SrCuInSe3 in P21/m was studied in rMS-RPBEl, where its m_e* equals 0.16 mₑ. Zr2Ni2InSb in I-42d was studied in r²SCAN (remark: doubtful), where its m_e* equals 0.55 mₑ. Within PBEsol, K2TlPO4 in I-42m is found to have a m_e* of 0.94 mₑ. LiBa2AlS4 in P2_1/m was studied in PBEsol, where its m_e* equals 0.48 mₑ. Within HSE06+D3(BJ), Hf3PtS8 in P2/m is found to have a m_e* of 0.67 mₑ. Pb5SSe2Te2 in C2/m was studied in WC (remark: doubtful), where its m_e* equals 0.14 mₑ. RaCd2P2 in P-3m1 was studied in HSE06, where its m_e* equals 0.10 mₑ. Within TM, a two-dimensional (2D) nanosheet of NbOBr2 in P-1 (2 layers) is found to have a m_e* of 0.65 mₑ. Within TASK, LiSr4Bi3O12 in Im-3m is found to have a m_e* of 0.42 mₑ. Tl2ZrBr6 in C2/m was studied in HSE06, where its m_e* equals 1.55 mₑ. KGeO6I in P312 was studied in PBEsol, where its m_e* equals 0.63 mₑ. Within rVV10, LaScH2I4 in C2/m (remark: doubtful) is found to have a m_e* of 1.93 mₑ.